Computed values

PBEsol gives orthorhombic NbMoO₅ (space group Amm2, no. 38) (-1% biaxial strain in the (010) plane) (remark: doubtful) a net spin moment of 0.09 Bohr magnetons per atom.
As measured, Co (Fm-3m) has a saturation moment per atom of 1.751 μB (β). LDA+SOC gives face-centered cubic cobalt a net spin moment of 1.63 Bohr magnetons per atom.